Simulation summary

[LDA] Cs2Na3LiF6 in No. 5 (remark: doubtful: it includes the strain energy of another functional's geometry): energy of mixing from CsNa2F3 and CsLi2F3 in the Immm structure = 8.673 meV/atom